| Compound | Case | Method | Remark | 33 component of the piezoelectric stress tensor e [C m⁻²] | 31 component of the piezoelectric stress tensor e [C m⁻²] | 15 component of the piezoelectric stress tensor e [C m⁻²] | Substrate-clamped piezoelectric coefficient (e31,f) [C m⁻²] |
|---|---|---|---|---|---|---|---|
| Lu-doped wurtzite Al0.75Sc0.25N with Lu on 8.33% of cation sites | no applied stress, one SQS realization with cell contents Al32Sc12Lu4N48, uniformly poled (one domain) | DFT (PBEsol) | not checked against measurements | 2.55 | -0.76 | -0.27 | -2.42 |